Simulation summary

Calculations on the (11-20) surface plane of Al3InN4 (No. 156) (4.8 Å thick layer) with GGA-PBE yield an electron affinity (EA) of 4.09 eV.
With r²SCAN, we obtain for N3NbTi2 (No. 139) a D(E) averaged from about 0.4 eV below to about 0.4 eV above EF of 0.423 states/eV per atom.
Calculations on weberite-type La3O7Ta with MACE-MPA-0 (machine-learned potential) yield a mean atomic volume of 15.2 Å³/atom.
With LDA, we obtain for a S-on-N substitution in NZr2 (No. 136) (1 out of 8) (remark: doubtful: it includes the strain energy of another functional's geometry) a substitution energy of 1.48 eV.
With PET-OMAD-S (machine-learned potential), we obtain for the (11-20) surface of ScGaN2 (P3m1) (10.1 Å film) a surface energy γ of 1.39 J m⁻².
With GGA-PBEsol, we obtain for the (10-10) surface of L11 NiCu (R-3m) (5.6 Å film) a vacuum work function of 4.93 eV.
With HSE06@PBE, we obtain for Al3Ga4InO12 (No. 164) a calculated electronic band gap of 3.72 eV.
Calculations on the (100) surface plane of Ge3Si (No. 12) (13.0-Å-thick slab passivated with hydrogen) with HSE06@PBE yield an IP of 4.75 eV.
Calculations on the (001) surface plane of HLi4N (No. 88) (12.3 Å thick layer) with PBE+D4 yield a surface energy γ of 0.91 J m⁻².
Measurements on BN (hexagonal, P63/mmc) find a band gap of 5.9 eV. Calculations on w-BN with HSE06@PBE yield a calculated maximum bandgap in the neighbourhood of the Fermi energy of 6.602 eV and a calculated E_gap (HOMO-LUMO) of 6.602 eV.
With GGA-PBE, we obtain for the (11-20) surface of NbSiC2 (R3m) (8.0 Å film) a vacuum work function of 3.96 eV.
Calculations on the (100) surface plane of Cd2S2SeZn (No. 44) (8.1 Å thick layer) with PBE+D3(BJ) yield a calculated electronic band gap of 1.81 eV.
Calculations on a neutral missing Se atom (site 3 of 4) in MoSe8TaW2 (No. 25) (cell size N_atoms = 24) with r²SCAN+rVV10 yield an average outward breathing displacement of the defect's nearest neighbours of -0.133 angstrom and a maximum change in position of a host atom of 0.171 angstrom.
Calculations on Se substituting for S (site 2 of 4) in 8H-ZnS (P63mc) (1 in 24) with GGA-PBEsol yield a length of lattice vector a of 3.790 angstrom, a lattice parameter c of 24.79 angstrom, a mean dopant-site bond length (CN = 4) of 2.410 angstrom and a ΔV_atom/V_atom of 0.670 %.
Calculations on the (11-20) surface plane of ClCuGaP (No. 160) (7.7 Å thick layer) with GGA-PBE yield an IP of 5.46 eV.
Calculations on the (10-10) surface plane of 2H-CuGaO2 (No. 194) (5.1 Å thick layer) with LDA yield an electron affinity (EA) of 4.46 eV.